Q: What does HSE06 hybrid DFT give for Zn on Si's site in beta-Si3N4 (P63/m) (charge -1, spin 1/2, about Cs symmetry, nucleus: N with 3 Si at 1.73 to 1.77 Å, 2.85 Å from the atom with the most spin, mean of 2 alike)?
A: The a$_{iso}$(¹⁴N) is 4.99 MHz, the dipolar hyperfine coupling T of ¹⁴N (A∥ = A$_{iso}$ + 2T) is 4.13 MHz, the ¹⁴N quadrupole coupling constant e²qQ/h is -1.65 MHz, the EFG asymmetry parameter η is 0.09, the spin density integrated over the atom's Voronoi cell is 0.070 electrons and the integrated s spin density inside the atomic PAW sphere is 0.003 electrons.